Simulation summary

When a recoil event initiated on the silicon sublattice of disilicon dinitride oxide (Si2N2O) (sinoite structure, axes c < b < a, bonded to 3 N and 1 O, 200-atom cell at 0 K, kicked along [0.4 -1 0.14], 32° from pointing at a bonded neighbour, on a line that passes 0.5 Å from the Si atom 3.0 Å ahead, one trajectory after a recoil of 56.3 eV) is calculated with RPBE on r2SCAN geometries (remark: not checked against measurements), the stored defect energy after relaxation is 4.57 eV.